First-principles data

At the PBE surface energies in the Wulff construction level, the CuBe (B$_2$) structure at a richness in beryllium of 0.8 shows a relative surface area of the dominant facets of 46.8 %. At the PBE surface energies in the Wulff construction level, the TiRe (B$_2$) structure at a richness in rhenium of 0.2 shows a relative surface area of the dominant facets of 91.8 %.